Simulation summary

According to PET-OMat-S (machine-learned potential), AgCd2InS4 (silver cadmium indium sulfide) [No. 121] (under biaxial strain of -3% in the (001) plane) (remark: without LO-TO splitting) has a highest phonon wavenumber at q = 0 (without LO–TO splitting) of 300 1/cm.